Simulation summary

According to HSE06, the strontium platinum silicide Sr2Pt6Si (C2/m, No. 12) ([100] axis strained uniaxially by -1.5%) has a near-Fermi-level density of states (DOS, window half-width ≈ 0.2 eV) of 0.248 states/eV per atom, an elastic strain energy of 2.240 meV/atom and a uniaxial stress σ (positive in tension) of -2.552 GPa.
According to vdW-DF3-opt2, HfZrPt2Pd4 (P4/mmm) (-1.6% biaxial strain in the (110) plane) (remark: doubtful: the average over energy may be far from the value at the Fermi level itself, and can even change the other way) has a near-Fermi-level density of states (DOS, window half-width ≈ 0.2 eV) of 0.280 states/eV per atom.
According to rev-vdW-DF2, Ga2Bi2Se5 (P-3m1) has a near-Fermi-level density of states (DOS, window half-width ≈ 0.2 eV) of 0.231 states/eV per atom.
At the LAK level, GaTa4GeC2 (P-6m2, No. 187) (lattice fixed to that of V4GaGeC2) shows a near-Fermi-level density of states (DOS, window half-width ≈ 0.2 eV) of 0.289 states/eV per atom.
According to r2SCAN+rVV10, SbAl4PAs4 (Imm2, No. 44) has a near-Fermi-level density of states (DOS, window half-width ≈ 0.2 eV) of 0.216 states/eV per atom.
According to HISS, intermetallic UPd4Al (F-43m, No. 216) (remark: doubtful: a missing or small moment may come from starting with too little spin, or none) has a near-Fermi-level density of states (DOS, window half-width ≈ 0.2 eV) of 0.513 states/eV per atom.
At the HSE03 level, Y2W (I4/mmm) (at 8 GPa) shows a near-Fermi-level density of states (DOS, window half-width ≈ 0.2 eV) of 1.243 states/eV per atom and a ⟨v_F⟩ of 3.527 10⁵ m/s.
According to vdW-DF, L12 Cu3Pd ([001] axis strained uniaxially by -1%) has a near-Fermi-level density of states (DOS, window half-width ≈ 0.2 eV) of 0.352 states/eV per atom and a ⟨v_F⟩ of 7.490 10⁵ m/s.
According to r2SCAN, the uranium rhodium phosphide URhP2 (P4/nmm, No. 129) has a near-Fermi-level density of states (DOS, window half-width ≈ 0.2 eV) of 0.917 states/eV per atom.
At the optB88-vdW level, the zirconium palladium nickel silicide Zr2PdNiSi4 (Pm, No. 6) shows a near-Fermi-level density of states (DOS, window half-width ≈ 0.2 eV) of 0.557 states/eV per atom.
According to r2SCAN, Ba2FeTaO6 (barium iron tantalate) (P4/mmm, No. 123) (remark: not the ground state) has a near-Fermi-level density of states (DOS, window half-width ≈ 0.2 eV) of 0.153 states/eV per atom, a spin polarisation of the electronic states near the Fermi level of -71.10 % and a max. atomic spin moment m_s of 3.980 μB.
At the r2SCAN level, the titanium cobalt nickel silicide Ti2CoNiSi2 (R3m, No. 160) (+3% biaxial strain parallel to (0001), zero out-of-plane strain) (remark: doubtful: the average over energy may be far from the value at the Fermi level itself, and can even change the other way) shows a near-Fermi-level density of states (DOS, window half-width ≈ 0.2 eV) of 0.681 states/eV per atom.